Simulation summary

When Ni2VS6 (C2/m, No. 12) is calculated with PBEsol+DMFT, the maximum long-time d-shell magnetic moment in the paramagnetic phase is 0.754 μ_B, the max. instantaneous d moment is 1.865 μ_B and the quasiparticle mass enhancement 1/Z is 1.478.
We ran PBEsol+DMFT on Nb6AlSn (Pm-3) and found that its maximum long-time d-shell magnetic moment in the paramagnetic phase is 0.165 μ_B, its max. instantaneous d moment is 1.744 μ_B and its quasiparticle mass enhancement 1/Z is 1.137.